First-principles data

rev-vdW-DF2 run on C2TaV in R-3m, (10-10)-oriented surface, film thickness 4.4 Å (remark: doubtful: it includes the strain energy of another functional's geometry) finished: surface energy σ = 4.0 J m⁻²
r²SCAN+rVV10 run on I2Te2Th in C2/m, two-dimensional crystal, 3-layer finished: electron affinity = 4.4 eV
r2SCAN run on C2N3Ti5 in C2/m finished: DOS near EF (about ±0.4 eV) = 0.316 states/eV per atom
PBEsol+D3(BJ) run on Al3AsBiSb in P3m1, Pb incorporated on the Al sublattice (next to 1 As and 3 Sb), substituted fraction x = 1/12 (remark: doubtful: it includes the strain energy of another functional's geometry) finished: ΔE_sub = 1.4 eV